First-principles data

- Se_int inside the layer in free-standing Janus WSSe monolayer (2H phase): hybrid DFT (HSE06) equilibrium charge state at midgap 0.00 e, maximum stable defect charge q_max 1 e, q_min (stable charge states) 0.00 e
- vacant O site in a stack of non-crystalline SiO2 between TiN(001) contacts with 1.7×10¹⁴ more O atoms per cm², 2.0 Å from the outermost atomic plane of the electrode at interface 1, coordinated by 2 Si and 1 Ti, 8.6×10¹³ cm⁻²: DFT (PBEsol) (remark: one site in one model) number of electrons transferred from the defect to the electrode (Bader) 0.05
- In-Ga-Zn oxide (amorphous, 2:1:3 metal atomic ratio), O atom (bonded to 2 In, 1 Ga and 1 Zn; 2.77 Å from the defect) at an O vacancy holding one H (charge +1; as H on metal; the missing O was bonded to 1 In, 1 Ga and 2 Zn; nearest metals Ga at 1.8 Å, Zn at 2.0 Å, Zn at 2.4 Å, In at 2.6 Å and Zn at 3.5 Å): DFT (r2SCAN) (remark: not checked against measurements; a learned potential made the glass; without the cell's charged background, about 0.2 eV higher per unit of positive charge; with the core hole its sign may differ) O 1s BE shift (initial state only) vs. mean O BE of the defect-free film 0.18 eV, O 1s BE shift (initial state only, same atom, defective minus pristine) 0.03 eV
- the gas-phase reaction Ru(C2H5)Cp(CO) + Si(OH)(NH2)3 → RuH(OSi(NH2)3)(C2H5)Cp(CO), second reactant: a molecular model of a silanol on nitride; surface modeled: silicon nitride: r2SCAN-D4//ωB97X-D3(BJ) (remark: not checked against measurements; a species has a lower, rearranged form) ΔH_r(T = 298 K) 28.0 kJ/mol
- a free-standing (100) film of 6 cation layers cut from antipolar orthorhombic (Pbca) Hf0.5Zr0.5O2, indexed on a 10.0 × 5.2 × 5.1 Å cell, Hf and Zr in alternate planes, with 4 H2O taken up on each face per 27 Å² cell: LDA on r2SCAN+rVV10 geometries (remark: the same calculation in r2SCAN+rVV10 missed its lab check) surface energy σ (mean of both faces, relative to the crystal and free H2O at 0 K) -1.8 J m⁻², integral adsorption energy per H2O, starting from the uncovered film (negative for exothermic uptake) -1.590 eV
- La3ZrSb5 (P63/mcm), r2SCAN structure: r2SCAN + Boltzmann transport with a constant relaxation time (remark: this method missed its lab check on Hall coefficients for a constant mean free path; without dispersion, so weakly bound layers or chains may lie too far apart; may not be converged; so anisotropic that a polycrystal's value can lie far from the mean) ordinary Hall coefficient for B ∥ a and ω_cτ ≪ 1 at 295 K (R_H < 0 for electrons) 9.33 ×10⁻¹⁰ m³/C, low-field ordinary Hall coeff. (295 K, B ∥ c, n-type negative) -1.48 ×10⁻¹⁰ m³/C, ordinary Hall coefficient R_0 in the weak-field limit at 295 K, averaged over directions (negative for electron-like carriers) 5.72 ×10⁻¹⁰ m³/C
- amorphous SiO2 on amorphous InGaZnO4, O atom (bonded to 2 In at 1.97 to 2.01 Å and 1 Zn at 1.98 Å; 3.7 Å from the defect's centre; 1.0 Å into the amorphous InGaZnO4 from the interface) at an O vacancy with added H (charge +2; spin moment 1 μB; 1.4 Å into the amorphous InGaZnO4 from the interface) in a stack: r2SCAN ΔSCF on HSE06 geometries (remark: atoms' shifts narrowly missed their lab check; one small model of the interface; the mean of any spin-split line; includes a wider rearrangement of the stack; atoms move off their sites; the passivant doesn't stay bonded at the defect) ΔBE(O 1s) vs. the interior mean of defect-free amorphous InGaZnO4 0.21 eV
- Pt(111) (clean surface), reaction MoCl5 → MoCl4* + Cl* at a full inhibitor layer of ethanol (bound by EtOH → C2H5O* + ½ H2; 4.2 per nm²), 1.67 nm² slab cell, gas phase at 10 Pa: transition-state theory on r2SCAN+rVV10 (remark: not checked against measurements; from a constrained structure, not a true saddle; the reference layer relaxed to a lower form; with estimated vibrations) log₁₀ of the Arrhenius prefactor for the surface reaction starting from the adsorbed state, in s⁻¹, at 400 °C 13.2, log10 of the rate constant from the adsorbed state in s⁻¹ at 400 °C 9.4